Computed values

formula, system, method, remark, C_Q (e²qQ/h) of ⁷¹Ga [MHz], EFG asymmetry parameter η
low-density amorphous InGaZnO4 (5.24 g/cm³), "Ga atom (bonded to 4 O; 1.84 Å from the defect) at an O vacancy (charge 0; the missing O was bonded to 1 In, 2 Ga and 1 Zn; nearest metals Zn at 1.7 Å, Ga at 1.8 Å, Ga at 1.9 Å, In at 2.5 Å and Zn at 3.7 Å)", r2SCAN, such values missed their lab check; a learned potential made the glass, -11.8, 0.84